At the DFT (PBEsol) level, InAl4P2Sb3 [R3m] (remark: doubtful) shows a κph ∥ c at room temperature of 3.230 W/(m K).